First-principles data

formula, symmetry, system, method, result, measured
Ag2Cd, I4/mmm, -, DFT (PBEsol), density 10.29 g/cm³; lattice constant a 3.354 Å; lattice constant c 9.413 Å; mean distance from the Ag site to its 10 nearest neighbours 2.901 Å, -
β-wolfram, -, -, r2SCAN meta-GGA, density 18.85 g/cm³; mean distance to the nearest neighbour 2.605 Å; lattice constant a 5.060 Å; shortest distance from W to another atom 2.530 Å, "density = 19.1 g/cm³ (β (A15, Cr3Si type), pycnometric), a = 5.051 Å (β-W (A15))"
monoclinic GaAlS₃, #8, -, DFT (PBEsol), density 3.406 g/cm³; mean distance to the nearest neighbour 2.292 Å; lattice constant a 15.35 Å; lattice constant b 3.607 Å; lattice constant c 6.966 Å; β of the conventional cell 102.7 °, -
orthorhombic BaCaZr₂O₆, #44, -, DFT (PBEsol), density 5.473 g/cm³; mean distance to the nearest neighbour 2.169 Å; lattice constant a 5.852 Å; lattice constant b 8.144 Å; lattice constant c 5.804 Å; mean distance from the Zr site to its 6 nearest neighbours 2.099 Å, -
GaAlO3, R-3c, -, DFT (PBE), density 5.046 g/cm³; mean distance to the nearest neighbour 1.861 Å; lattice constant a 4.996 Å; lattice constant c 13.22 Å; mean distance from the Ga site to its 3 nearest neighbours 1.844 Å, -
monoclinic Au₃Ag₅Sn₈, #6, -, DFT (PBEsol), density 9.611 g/cm³; mean distance to the nearest neighbour 2.798 Å; lattice constant a 7.443 Å; lattice constant b 4.361 Å; lattice constant c 11.07 Å; β of the conventional cell 90.14 °, -
L21 AuCuZn₂, -, -, DFT (PBE), density 11.04 g/cm³; mean distance to the nearest neighbour 2.674 Å; lattice constant a 6.174 Å; mean distance from the Cu site to its 8 nearest neighbours 2.674 Å, a = 6.112 Å (Cu2MnAl type)
trigonal NiCuAl, #156, -, DFT (PBEsol), density 6.846 g/cm³; mean distance to the nearest neighbour 2.458 Å; lattice constant a 2.648 Å; lattice constant c 5.959 Å; mean distance from the Ni site to its 12 nearest neighbours 2.560 Å, -
PtSeTe, P3m1, P3m1 order with 75% unlike pairs, r²SCAN+D3(BJ), density 9.904 g/cm³; mean distance to the nearest neighbour 2.608 Å; lattice constant a 3.904 Å; lattice constant c 20.41 Å, -
orthorhombic Zr₂GeSiTe₈, #47, -, r2SCAN meta-GGA, density 5.697 g/cm³; mean distance to the nearest neighbour 2.804 Å; lattice constant a 4.127 Å; lattice constant b 9.588 Å; lattice constant c 9.606 Å; mean distance from the Zr site to its 6 nearest neighbours 2.856 Å, -
NbRu2Ag, Fm-3m, -, DFT (PBE), density 10.68 g/cm³; mean distance to the nearest neighbour 2.730 Å; lattice constant a 6.304 Å; mean distance from the Nb site to its 8 nearest neighbours 2.730 Å, -
B2 caesium chloride, -, -, DFT (PBEsol), density 4.169 g/cm³; mean distance to the nearest neighbour 3.518 Å; lattice constant a 4.063 Å; shortest distance from Cs to another atom 3.518 Å, "density = 3.99 g/cm³ (CsCl type, 293 K, X-ray density), a = 4.11 Å (CsCl type, 298 K)"
tetragonal Pb₂TiHfO₆, #123, -, DFT (PBEsol), density 9.410 g/cm³; mean distance to the nearest neighbour 2.137 Å; lattice constant a 4.035 Å; lattice constant c 7.985 Å; mean distance from the Hf site to its 6 nearest neighbours 2.038 Å, -
orthorhombic CrCoAs₂, #26, -, DFT (PBEsol), density 7.997 g/cm³; mean distance to the nearest neighbour 2.341 Å; lattice constant a 3.370 Å; lattice constant b 5.956 Å; lattice constant c 5.395 Å; mean distance from the Co site to its 6 nearest neighbours 2.393 Å, -
cubic MnRh, #221, -1% biaxial strain in the (001) plane, DFT (PBEsol), density 9.910 g/cm³; mean distance to the nearest neighbour 2.581 Å; shortest distance from Rh to its first shell of neighbours 2.581 Å; longest distance from Rh to its first shell of neighbours 2.581 Å; strain normal to the (001) plane 1.201 %, -
AuAg2Cd, Fm-3m, -, DFT (PBEsol), density 12.51 g/cm³; mean distance to the nearest neighbour 2.829 Å; lattice constant a 6.533 Å; mean distance from the Au site to its 8 nearest neighbours 2.829 Å, -